At the LAK level, Sn3S4SeTe (space group P3m1) shows a density of states within about 0.2 eV of the Fermi energy of 0.151 states/eV per atom. According to AM05, Zr3Fe2Cu (space group Cmmm) has a density of states within about 0.2 eV of the Fermi energy of 0.715 states/eV per atom. At the r²SCAN level, Sr2RhNiSi2 (space group P-4m2) shows a density of states within about 0.2 eV of the Fermi energy of 0.631 states/eV per atom. At the optB88-vdW level, Hf2MoAs6 (space group C222) (remark: doubtful) shows a density of states within about 0.2 eV of the Fermi energy of 0.543 states/eV per atom. At the r²SCAN level, Cr2Fe5Pd3 (space group P2/m) (remark: doubtful) shows a density of states within about 0.2 eV of the Fermi energy of 0.634 states/eV per atom, an electron spin polarization in an energy window around EF of -43.28 % and a maximum atom-resolved spin moment of 3.236 Bohr magnetons. According to LDA, AuCd-type NbPt has a density of states within about 0.2 eV of the Fermi energy of 0.837 states/eV per atom and an average vF of 4.197 10⁵ m/s. At the r2SCAN-L level, ScNi2 (space group Fd-3m) (ε_[001] = -1%, uniaxial) shows a density of states within about 0.2 eV of the Fermi energy of 0.722 states/eV per atom. At the optB88-vdW level, MgGeBi2 (space group P4/mmm) (remark: doubtful) shows a density of states within about 0.2 eV of the Fermi energy of 0.514 states/eV per atom and an average vF of 9.059 10⁵ m/s. According to optB88-vdW, ordered In2S0.5Te2.5 (space group C2/m) has a density of states within about 0.2 eV of the Fermi energy of 0.429 states/eV per atom. According to r²SCAN, Pd5SnP (space group P4/mmm) has a density of states within about 0.2 eV of the Fermi energy of 0.448 states/eV per atom, an isotropic shear modulus μ (Hill approximation) of 45.37 GPa, a polycrystalline Young's modulus (Hill) of 125.1 GPa, an elastic stiffness constant C11 of 228.0 GPa, an elastic stiffness constant C12 of 168.5 GPa and an elastic stiffness constant C13 of 129.2 GPa. At the r²SCAN level, IrRu7 (space group Fm-3m) shows a density of states within about 0.2 eV of the Fermi energy of 0.963 states/eV per atom. At the r²SCAN level, MnFeGe (space group Pmmn) (biaxially strained by +2.4% in the (001) plane) shows a density of states within about 0.2 eV of the Fermi energy of 0.540 states/eV per atom, an electron spin polarization in an energy window around EF of -36.90 %, a maximum atom-resolved spin moment of 3.555 Bohr magnetons, an element-resolved orbital moment for the most magnetic element of 0.017 Bohr magnetons, a total energy per atom referenced to zero strain of 7.707 meV atom⁻¹ and a mean in-plane stress σ∥ (positive = tensile) of 3.366 GPa. At the optB86b-vdW level, NbTiMoS6 (space group P3m1) (+2% biaxial strain in the (0001) plane) (remark: doubtful: the average over energy may be far from the value at the Fermi level itself, and can even change the other way) shows a density of states within about 0.2 eV of the Fermi energy of 0.533 states/eV per atom. According to HISS, La3Cu2Zn4 (space group C2/m) (strained +1.2% in shear between [100] and [010]) has a density of states within about 0.2 eV of the Fermi energy of 0.662 states/eV per atom, a total energy per atom referenced to zero strain of 0.136 meV atom⁻¹ and a shear stress of 0.188 GPa. At the PBEsol level, Hf2CN (space group C2/m) (pressure: 4.5 GPa) shows a density of states within about 0.2 eV of the Fermi energy of 0.221 states/eV per atom. At the PBEsol level, Os2Ir (space group C2/m) (with the lattice vectors of Fe2Ir) (remark: doubtful: a control may not isolate what it is meant to, or may not be quite as described) shows a density of states within about 0.2 eV of the Fermi energy of 0.693 states/eV per atom. According to PBEsol, ordered ScMn2Si0.5Ge0.5C (space group Amm2) has a density of states within about 0.2 eV of the Fermi energy of 0.635 states/eV per atom, an electron spin polarization in an energy window around EF of 2.05 % and a maximum atom-resolved spin moment of 1.053 Bohr magnetons. At the r²SCAN level, LaRu2GeSi (space group I4mm) (+2.25% biaxial strain in the (001) plane) shows a density of states within about 0.2 eV of the Fermi energy of 0.419 states/eV per atom, a total energy per atom referenced to zero strain of 16.52 meV atom⁻¹ and a mean in-plane stress σ∥ (positive = tensile) of 6.406 GPa. At the r2SCAN-L level, WAu5Pd2 (space group Fmmm) shows a density of states within about 0.2 eV of the Fermi energy of 0.670 states/eV per atom. According to WC, LaYSbBi (space group R3m) has a density of states within about 0.2 eV of the Fermi energy of 0.160 states/eV per atom and an average vF of 5.919 10⁵ m/s. According to LAK, La2Mo2C3 (space group C2/m) (remark: doubtful: the average over energy may be far from the value at the Fermi level itself, and can even change the other way) has a density of states within about 0.2 eV of the Fermi energy of 0.373 states/eV per atom. At the HSE06 level, Au4CuBi4 (space group I-42m) (pressure: 2 GPa) shows a density of states within about 0.2 eV of the Fermi energy of 0.393 states/eV per atom. According to PBEsol, La2FeAlO6 (space group Fm-3m) has a density of states within about 0.2 eV of the Fermi energy of 0.481 states/eV per atom, an electron spin polarization in an energy window around EF of -99.88 % and a maximum atom-resolved spin moment of 0.883 Bohr magnetons. At the SCAN level, WPd2Pt (space group I4/mmm) shows a density of states within about 0.2 eV of the Fermi energy of 0.465 states/eV per atom and an average vF of 5.680 10⁵ m/s. At the HSEsol level, molybdenum monoboride (MoB) (space group I4_1/amd) shows a density of states within about 0.2 eV of the Fermi energy of 0.265 states/eV per atom. According to r²SCAN, VPd3 (space group Pm-3m) (+1% biaxial strain in the (001) plane, other dimensions held) (remark: doubtful: the run may have ended in a false, metastable or unconverged electronic or spin state) has a density of states within about 0.2 eV of the Fermi energy of 1.095 states/eV per atom, an average vF of 2.349 10⁵ m/s, an electron spin polarization in an energy window around EF of 75.69 %, a total energy per atom referenced to zero strain of 1.496 meV atom⁻¹ and a mean in-plane stress σ∥ (positive = tensile) of 3.361 GPa. According to PBEsol, Ru2CoPt4Ag (space group P4/mmm) has a density of states within about 0.2 eV of the Fermi energy of 1.166 states/eV per atom, an electron spin polarization in an energy window around EF of -4.21 %, an isotropic shear modulus μ (Hill approximation) of 108.2 GPa, a polycrystalline Young's modulus (Hill) of 284.4 GPa, an elastic stiffness constant C11 of 353.1 GPa and an elastic stiffness constant C12 of 221.7 GPa. At the MGGAC level, CeNi (space group Cmcm) (ε_[010] = +0.5%, uniaxial) shows a density of states within about 0.2 eV of the Fermi energy of 2.015 states/eV per atom and an average vF of 1.702 10⁵ m/s. According to HISS, Sr3Al2In4 (space group C2/m) has a density of states within about 0.2 eV of the Fermi energy of 0.292 states/eV per atom. According to PBEsol, In4NSb3 (space group I222) (pressure: 8 GPa) (remark: doubtful: the k-mesh, or the interpolation on it, may be too coarse) has a density of states within about 0.2 eV of the Fermi energy of 0.457 states/eV per atom. According to r2SCAN+rVV10, Fe4STe3 (space group P4mm) (+1.5% biaxial strain in the (001) plane) has a density of states within about 0.2 eV of the Fermi energy of 0.751 states/eV per atom, an electron spin polarization in an energy window around EF of -23.15 % and a maximum atom-resolved spin moment of 3.042 Bohr magnetons. According to r2SCAN+rVV10, Y2SnC (space group P63/mmc) (-3.6% uniaxial strain along [11-20]) has a density of states within about 0.2 eV of the Fermi energy of 0.343 states/eV per atom.